Computed values

cubic InFeIr2 [Pm-3m] by MACE-MPA-0 (machine-learned potential) → mean atomic volume 16 A^3/atom
Pt5CuAl4 [P4/mmm] by HSE → theoretical band-gap energy 0.0 eV
tetragonal Mn5In2Al [I4/mmm] by HISS → magnetic moment 2.3 μB/atom
tetragonal TiFeGa [I4mm], lattice parameters set to VFeGa values by rSCAN → near-Fermi-level density of states (DOS, window half-width ≈ 0.2 eV) 0.867 states/eV per atom, ⟨v_F⟩ 2.225 10⁵ m/s
monoclinic Al2TeS4 [C2/m] by rMS-RPBEl → CBM effective mass 0.47 mₑ
Ru2Co5 [R-3m] by GGA-PBEsol → formation energy 0.1 eV/atom
triclinic Ni4Ge [P-1], lattice parameters set to Pd4Ge values by HSE → near-Fermi-level density of states (DOS, window half-width ≈ 0.2 eV) 0.658 states/eV per atom
monoclinic C16H28CuN2O2 [C2/c] by LDA+U → theoretical band-gap energy 1.3 eV
tetragonal FeNi9Cu2 [P4/mmm] by mTASK → near-Fermi-level density of states (DOS, window half-width ≈ 0.4 eV) 0.855 states/eV per atom, spin polarization near E_F -68.60 %, maximum atom-resolved spin moment 3.310 μ_B
tetragonal CrPt2Al [P4/mmm] by HSE → formation energy -0.9 eV/atom
Ag2MgGeS2Se2 [Fmm2] by HISS+SOC → theoretical lowest direct band-gap energy E_dir 1.842 eV
tetragonal RhCo6Pt [P4/mmm], ε_biax = -4.5% in the (100) plane, all other strains zero by GGA-PBEsol → magnetic moment 1.2 μB/atom